{"formula": "TiSn2TaSe3S5", "sg": "Pm", "xc": "SOGGA", "remark": "doubtful: it includes the strain energy of another functional's geometry", "energy of mixing ΔE_mix (reference states: TiSn2TaS8 and TiSn2TaSe8, both in space group P2/m) [meV atom⁻¹]": 1.585}
{"formula": "TiSn2TaSe5S3", "sg": "Pm", "xc": "r2SCAN+rVV10", "remark": "doubtful: it includes the strain energy of another functional's geometry", "energy of mixing ΔE_mix (reference states: TiSn2TaS8 and TiSn2TaSe8, both in space group P2/m) [meV atom⁻¹]": -3.681}